Simulation summary

HSE predicts that Cd2SSe (P3m1) (remark: doubtful: it includes the strain energy of another functional's geometry) has a configurational energy (Pmc21 ordering taken as zero) of 4.106 meV/atom.
PET-OMat-S (machine-learned potential) gives HgZn$_2$Te$_3$ (Imm2, orthorhombic) a lowest zone-center optical phonon frequency (negative if imaginary) of 30.87 cm^-1.
PET-OMat-S (machine-learned potential) gives AgIn (P4/mmm) (+1% biaxial strain in the (100) plane) (remark: without LO-TO splitting) a highest phonon wavenumber at q = 0 (without LO–TO splitting) of 114 cm^-1.
GGA-PBE predicts that RbOH (Cmcm) (remark: doubtful) has a hole eff. mass (directional harmonic avg.) of 2.080 m_0.